Simulation summary

crystal  space group  case  method  remark  result
Cu  Fm-3m, No. 225  W_Cu–S_Cu defect pair, 108-site supercell, 2.38 Å apart, on lattice sites 2.53 Å apart, sharing 4 host neighbours  RPBE on rescaled r²SCAN geometries  the same calculation in r2SCAN missed its lab check on indium's pairs in Cu and Ag; the interaction reaches far, so further shells and periodic images may matter  binding energy of the complex (positive if association is favoured) 0.263 eV
single Sn atom on suspended single-layer 1H-MoS2 with one V_S in the top face  -  -  RPBE on r²SCAN+rVV10 geometries  the same calculation in r2SCAN+rVV10 missed its lab check  −ΔE_ads at the most stable site, relative to the free atom 2.50 eV; transition-state energy for penetration relative to the free atom 4.67 eV; energy of the most strongly bound site measured from the adatom state on the pristine sheet -1.87 eV; energy change from an adatom on the pristine sheet to the transition state for crossing the sheet 5.31 eV
Ir  Fm-3m, No. 225  pair of Ti atoms, each substituting for Ir,, 108-site supercell  PBEsol on rescaled r²SCAN geometries  the same calculation in r2SCAN missed its lab check on indium's pairs in Cu and Ag; the interaction reaches far, so further shells and periodic images may matter  binding energy Eb in the most energetically favorable arrangement identified (positive values indicate attraction) -0.065 eV
one Pt atom on free-standing pristine monolayer h-BN, at 2% biaxial tension  -  -  HSE06+rVV10 on r²SCAN+rVV10 geometries  the same calculation in r2SCAN+rVV10 missed its lab check  −ΔE_ads at the most stable site, relative to the free atom 1.69 eV; transition-state energy for penetration relative to the free atom 4.30 eV
single Co atom on suspended single-layer 1T-PtSe2 with one V_Se in the top face  -  -  RPBE on r²SCAN+rVV10 geometries  the same calculation in r2SCAN+rVV10 missed its lab check  −ΔE_ads at the most stable site, relative to the free atom 3.41 eV; transition-state energy for penetration relative to the free atom -1.72 eV; energy of the most strongly bound site measured from the adatom state on the pristine sheet -1.73 eV; energy change from an adatom on the pristine sheet to the transition state for crossing the sheet -0.03 eV
single Ag atom on a free-standing 1H-MoS2 sheet one layer thick, with one S vacancy on its upper face, stretched 2% biaxially  -  -  HSE06+rVV10 on r²SCAN+rVV10 geometries  the same calculation in r2SCAN+rVV10 missed its lab check  −ΔE_ads at the most stable site, relative to the free atom 2.92 eV; transition-state energy for penetration relative to the free atom 1.74 eV; energy of the most strongly bound site measured from the adatom state on the pristine sheet -2.06 eV; energy change from an adatom on the pristine sheet to the transition state for crossing the sheet 2.60 eV
Li adatom on a free-standing 1H-WS2 monolayer with two neighbouring V_S2 column vacancies, top and bottom S missing in each  -  -  r²SCAN+rVV10  this method missed its lab check  −ΔE_ads at the most stable site, relative to the free atom 2.77 eV; energy of the Li atom at its global minimum site, bulk Li as reference -1.15 eV; energy of the most strongly bound site measured from the adatom state on the pristine sheet -1.32 eV
one In atom on free-standing monolayer h-BN with a 21.8° tilt boundary of pentagons and heptagons, with B-B bonds  -  -  HSE06+rVV10 on r²SCAN+rVV10 geometries  the same calculation in r2SCAN+rVV10 missed its lab check  −ΔE_ads at the most stable site, relative to the free atom 0.73 eV; transition-state energy for penetration relative to the free atom 6.29 eV; energy of the most strongly bound site measured from the adatom state on the pristine sheet -0.43 eV; energy change from an adatom on the pristine sheet to the transition state for crossing the sheet 6.59 eV
one Li atom on free-standing monolayer 1T-TiS2 with one S vacancy in the upper face  -  -  rev-vdW-DF2 on r²SCAN+rVV10 geometries  the same calculation in r2SCAN+rVV10 missed its lab check  −ΔE_ads at the most stable site, relative to the free atom 3.31 eV; transition-state energy for penetration relative to the free atom -1.20 eV; energy of the most strongly bound site measured from the adatom state on the pristine sheet 0.09 eV; energy change from an adatom on the pristine sheet to the transition state for crossing the sheet 2.19 eV
one Ni atom on free-standing pristine monolayer 1H-MoS2, at 4% biaxial tension  -  -  r²SCAN+rVV10  this method missed its lab check  −ΔE_ads at the most stable site, relative to the free atom 3.43 eV; transition-state energy for penetration relative to the free atom -1.41 eV; energy of the Ni atom at its global minimum site, bulk Ni as reference 1.41 eV; ETS for penetration vs. bulk Ni 3.43 eV
CuAl2  I4/mcm  H-O pair (interstitial H and interstitial O), θ phase structure, 96-site supercell, 4.39 Å apart, sharing no host neighbours, H beside 2 Al, O beside 4 Al  r²SCAN  not checked against measurements  binding energy of the complex (positive if association is favoured) 0.023 eV
one W atom on a free-standing trigonal-prismatic (1H) WS2 monolayer missing two adjacent S atoms from its upper face  -  -  rev-vdW-DF2 on r²SCAN+rVV10 geometries  the same calculation in r2SCAN+rVV10 missed its lab check  −ΔE_ads at the most stable site, relative to the free atom 5.90 eV; transition-state energy for penetration relative to the free atom -2.54 eV; energy of the most strongly bound site measured from the adatom state on the pristine sheet -4.28 eV; energy change from an adatom on the pristine sheet to the transition state for crossing the sheet -0.92 eV
one Sr atom on free-standing graphene with a divacancy rebuilt as three pentagons and three heptagons  -  -  r²SCAN+rVV10  this method missed its lab check  −ΔE_ads at the most stable site, relative to the free atom 3.38 eV; transition-state energy for penetration relative to the free atom 6.46 eV; energy of the Sr atom at its global minimum site, bulk Sr as reference -1.40 eV; ETS for penetration vs. bulk Sr 8.44 eV; energy of the most strongly bound site measured from the adatom state on the pristine sheet -2.12 eV; energy change from an adatom on the pristine sheet to the transition state for crossing the sheet 7.72 eV
Ti (single atom) / free-standing pristine 1L 1H-TaS2  -  -  RPBE on rev-vdW-DF2 geometries  the same calculation in r2SCAN+rVV10 missed its lab check  −ΔE_ads at the most stable site, relative to the free atom 5.79 eV; transition-state energy for penetration relative to the free atom -2.15 eV
lone antimony adatom on suspended monolayer 1H-WSe2 with one W vacancy and its entire first Se coordination shell of six atoms also vacant  -  -  HSE06+rVV10 on r²SCAN+rVV10 geometries  the same calculation in r2SCAN+rVV10 missed its lab check; the empty opening is metastable  −ΔE_ads at the most stable site, relative to the free atom 6.67 eV; energy of the most strongly bound site measured from the adatom state on the pristine sheet -6.36 eV
lone silver adatom on suspended monolayer 1H-WSe2 with one W vacancy and its entire first Se coordination shell of six atoms also vacant  -  -  RPBE on r²SCAN+rVV10 geometries  the same calculation in r2SCAN+rVV10 missed its lab check; the empty opening is metastable  −ΔE_ads at the most stable site, relative to the free atom 3.33 eV; energy of the most strongly bound site measured from the adatom state on the pristine sheet -3.26 eV
one V atom on free-standing monolayer h-BN with a divacancy  -  -  HSE06+rVV10 on r²SCAN+rVV10 geometries  the same calculation in r2SCAN+rVV10 missed its lab check  −ΔE_ads at the most stable site, relative to the free atom 8.17 eV; transition-state energy for penetration relative to the free atom -7.52 eV; energy of the most strongly bound site measured from the adatom state on the pristine sheet -7.62 eV; energy change from an adatom on the pristine sheet to the transition state for crossing the sheet -6.97 eV
one Sr atom on defect-free freestanding single-layer 1T-ZrS2  -  -  HSE06+rVV10 on r²SCAN+rVV10 geometries  the same calculation in r2SCAN+rVV10 missed its lab check  −ΔE_ads at the most stable site, relative to the free atom 3.74 eV
InSe monolayer, free-standing, with one top-side Se point vacancy and one W atom  -  -  RPBE on r²SCAN+rVV10 geometries  the same calculation in r2SCAN+rVV10 missed its lab check  −ΔE_ads at the most stable site, relative to the free atom 4.91 eV; energy of the most strongly bound site measured from the adatom state on the pristine sheet -3.98 eV
one O atom on free-standing monolayer h-BN with a single B vacancy  -  -  RPBE-D3(0) on r²SCAN+rVV10 geometries  barely checked against measurements  energy required to remove the atom from its most stable site to the free-atom state 5.19 eV; energy relative to ½ O2 (at its deepest site) -2.31 eV; energy relative to an adatom on the pristine sheet (at its deepest site) -3.59 eV
InSe monolayer, free-standing, with one top-side Se point vacancy and one Mg atom  -  -  RPBE on r²SCAN+rVV10 geometries  the same calculation in r2SCAN+rVV10 missed its lab check; a lower state that displaces an atom of the sheet isn't counted  −ΔE_ads at the most stable site, relative to the free atom 0.80 eV; energy of the most strongly bound site measured from the adatom state on the pristine sheet -0.84 eV
one hafnium atom on a free-standing graphene sheet with a double-vacancy defect  -  -  r²SCAN+rVV10  this method missed its lab check  −ΔE_ads at the most stable site, relative to the free atom 8.66 eV; transition-state energy for penetration relative to the free atom -6.59 eV; energy of the Hf atom at its global minimum site, bulk Hf as reference -1.97 eV; ETS for penetration vs. bulk Hf 0.09 eV; energy of the most strongly bound site measured from the adatom state on the pristine sheet -7.02 eV; energy change from an adatom on the pristine sheet to the transition state for crossing the sheet -4.96 eV
isolated Nb atom on a suspended pristine GaS monolayer  -  -  HSE06+rVV10 on r²SCAN+rVV10 geometries  the same calculation in r2SCAN+rVV10 missed its lab check; a lower state that displaces an atom of the sheet isn't counted  −ΔE_ads at the most stable site, relative to the free atom 3.28 eV
one Ti atom on free-standing pristine monolayer 1H-MoS2, at 2% biaxial tension  -  -  r²SCAN+rVV10  this method missed its lab check  −ΔE_ads at the most stable site, relative to the free atom 2.62 eV; transition-state energy for penetration relative to the free atom -1.41 eV; energy of the Ti atom at its global minimum site, bulk Ti as reference 2.26 eV; ETS for penetration vs. bulk Ti 3.46 eV
one Na atom on free-standing pristine monolayer 1T-PtS2  -  -  r²SCAN+rVV10  this method missed its lab check  −ΔE_ads at the most stable site, relative to the free atom 1.91 eV; transition-state energy for penetration relative to the free atom 2.98 eV; energy of the Na atom at its global minimum site, bulk Na as reference -0.77 eV; ETS for penetration vs. bulk Na 4.11 eV
one Nb atom on free-standing graphene with a Stone-Wales defect  -  -  rev-vdW-DF2 on r²SCAN+rVV10 geometries  the same calculation in r2SCAN+rVV10 missed its lab check  −ΔE_ads at the most stable site, relative to the free atom 3.68 eV; transition-state energy for penetration relative to the free atom -0.16 eV; energy of the most strongly bound site measured from the adatom state on the pristine sheet -2.21 eV; energy change from an adatom on the pristine sheet to the transition state for crossing the sheet 1.31 eV
Hf (single atom) / free-standing pristine 1L 1H-TaS2  -  -  r²SCAN+rVV10 on rev-vdW-DF2 geometries  this method missed its lab check; noisy, as this method makes the sheet falsely magnetic  −ΔE_ads at the most stable site, relative to the free atom 7.02 eV; transition-state energy for penetration relative to the free atom -3.27 eV
Al  Fm-3m, No. 225  pair of Ru atoms, each substituting for Al,, 108-site supercell, 4.83 Å apart, on lattice sites 4.88 Å apart, sharing 2 host neighbours  r²SCAN  this method missed its lab check on indium's pairs in Cu and Ag; the interaction reaches far, so further shells and periodic images may matter; may not be converged with the k-mesh  binding energy of the complex (positive if association is favoured) 0.086 eV
one Co adatom on unsupported graphene with one missing C atom, under 6% biaxial tension  -  -  r²SCAN+rVV10  this method missed its lab check  −ΔE_ads at the most stable site, relative to the free atom 7.81 eV; transition-state energy for penetration relative to the free atom -6.60 eV; energy of the Co atom at its global minimum site, bulk Co as reference -2.92 eV; ETS for penetration vs. bulk Co -1.71 eV; energy of the most strongly bound site measured from the adatom state on the pristine sheet -6.40 eV; energy change from an adatom on the pristine sheet to the transition state for crossing the sheet -5.18 eV
one calcium atom on a free-standing graphene sheet with a 21.8° tilt boundary of 5- and 7-membered carbon rings  -  -  HSE06+rVV10 on r²SCAN+rVV10 geometries  the same calculation in r2SCAN+rVV10 missed its lab check  −ΔE_ads at the most stable site, relative to the free atom 1.78 eV; transition-state energy for penetration relative to the free atom 8.51 eV; energy of the most strongly bound site measured from the adatom state on the pristine sheet -0.88 eV; energy change from an adatom on the pristine sheet to the transition state for crossing the sheet 9.41 eV
one Na atom on free-standing graphene with a four-atom hole (one C and its three neighbours)  -  -  rev-vdW-DF2 on r²SCAN+rVV10 geometries  the same calculation in r2SCAN+rVV10 missed its lab check  −ΔE_ads at the most stable site, relative to the free atom 2.35 eV; transition-state energy for penetration relative to the free atom -1.49 eV; energy of the most strongly bound site measured from the adatom state on the pristine sheet -1.64 eV; energy change from an adatom on the pristine sheet to the transition state for crossing the sheet -0.78 eV
free-standing monolayer 1H-MoS2 with one Re_Mo substitutional defect and one adsorbed K atom  -  -  r²SCAN+rVV10  this method missed its lab check  −ΔE_ads at the most stable site, relative to the free atom 2.13 eV; transition-state energy for penetration relative to the free atom 8.25 eV; energy of the K atom at its global minimum site, bulk K as reference -1.21 eV; ETS for penetration vs. bulk K 9.17 eV; energy of the most strongly bound site measured from the adatom state on the pristine sheet -0.19 eV; energy change from an adatom on the pristine sheet to the transition state for crossing the sheet 10.19 eV